First-principles data

compound & symmetry & system & observed & method & remark & ionization potential [eV] \\
\hline
VPt$_2$Se$_6$ & C2/m & two-dimensional structure, 2 layers & - & PBE+D3(BJ) & - & 4.95 \\
hexagonal-diamond germanium (10$\bar{1}$0) surface & - & 13.9 Å film, hydrogen-capped & - & PBEsol & - & 4.19 \\
beta-Ga2Se3 & Cc & (010) surface, 17.5 Å film & - & PBE & - & 5.26 \\
Al$_3$Ga$_5$Te$_2$Se$_2$S$_4$ & - & two-dimensional structure & - & PBE & doubtful & 5.52 \\
AlAs & - & (110) film, about 14 Å thick & - & PBE & - & 5.32 \\
HfZrO4 & I41/a & (110) surface, 5.4 Å film & - & PBE & - & 5.31 \\
wurtzite zinc sulfide (10$\bar{1}$0) surface & - & 9.8 Å film & ZnS (phase not stated): ionisation energy 7.6 eV & PBEsol & - & 5.96 \\
AlBN$_2$ (11$\bar{2}$0) surface & P3m1 & 8.6 Å film & - & PBEsol & - & 5.17 \\
portlandite (CaH$_2$O$_2$) & - & two-dimensional structure, 1 layer & - & PBE+D3(BJ) & - & 4.89 \\
InGaSSe & R3m & two-dimensional structure, 2 layers & - & PBE+D3(BJ) & - & 5.84 \\
cubic zirconium oxysulfide (001) surface & - & 5.7 Å film & - & PBEsol & - & 5.48 \\
GeBi$_2$Te$_4$ & R$\bar{3}$m & two-dimensional structure, 1 layer & - & LDA & - & 5.39 \\